Simulation summary

According to PBE0-D3(BJ), the gas-phase reaction Si(CF3)4 → Si(CF3)3 + CF3 has a Si-L bond length in the reactant (L = leaving ligand, bound through C) of 1.935 Å, a Σ(Wiberg-Mayer bond orders) to the leaving ligand of 0.83, a relaxed force constant of the breaking bond of 251 N/m, a Bader fragment charge of the leaving ligand before dissociation of -0.69 e and an electronic dissociation energy with fragments kept at their geometries in the reactant of 341 kJ/mol.